1. monoclinic HgGe3Si4As2 (C2, #5): r2SCAN+rVV10 theoretical bandgap energy 0.85 eV
2. tetragonal Bi4Nb20O13 (P4/mmm, #123): r2SCAN ΔHf -1.50 eV/atom
3. orthorhombic Hf2(O2)F6 (Cmmm, #65): HSE06 theoretical min. direct gap 4.93 eV
4. orthorhombic TaW (Imma, #74): r2SCAN G 92 GPa, modulus of elasticity in tension 245 GPa
5. (221) orthorhombic Ga2Ti2TaNbO12 surface (Cmm2, #35): r2SCAN+rVV10 E_surf 1.36 J/m^2
6. orthorhombic InWO4 (Pnma, #62), spin polarisation off: r2SCAN ρ 6.01 g/cm3, energy of cohesion 5.66 eV/atom
7. Ba6Sr3Pb3Cu6Sn6Sb2S32 (R3): Boltzmann equation in r2SCAN relative coherence contribution to the lattice thermal conductivity at room temperature (r2SCAN) 62 %, κL,max/κL,min at room temperature (r2SCAN, BTE) 1.07, minimum over directions of the lattice thermal conductivity κl at room temperature from r2SCAN Boltzmann transport 0.36 W m-1 K-1, mean relative phonon linewidth at room temperature (r2SCAN) 6.3 %, average κL at room temperature (BTE, r2SCAN) 0.37 W m-1 K-1
8. orthorhombic Cs4NbInP4 (P2_12_12, #18): r2SCAN ΔHf -0.66 eV/atom
9. hexagonal ScBr3 (P6_3/mcm, #193): r2SCAN+rVV10 ρ 3.79 g/cm3, E_hull (compound itself excluded from the hull) 61 meV/atom, energy of cohesion 4.06 eV/atom; vs measured: ScBr3 (R-3): density 3.914 g/cm³, cohesive energy 3.68 eV per atom (heats of formation)
10. orthorhombic HfTi2O6 (Pbcn, #60): HSE06 static dielectric constant κ 40.1
11. Sc6ZrN7 (R-3m): r2SCAN volume 11.5 Å3/atom
12. (311) orthorhombic AgGe2P3 surface (Cmc2_1, #36): r2SCAN+rVV10 (remark: may be polar) E_surf 0.72 J/m^2
13. orthorhombic TmAcSc2O6 (Pmc2_1, #26): r2SCAN (remark: 4f moments left out) total magnetic moment per atom 0.00 μB per atom
14. TiSiSe (P4/nmm): r2SCAN+rVV10 G 69 GPa, modulus of elasticity in tension 166 GPa
15. tetragonal Ti2WAl (P4/mmm, #123): r2SCAN ρ 7.90 g/cm3, E_hull (compound itself excluded from the hull) -18 meV/atom, energy of cohesion 5.53 eV/atom, DOS at the Fermi level 0.53 per eV per atom
16. cubic Ag3Ge5P6 (I-43m, #217): r2SCAN+rVV10 ΔHf -0.05 eV/atom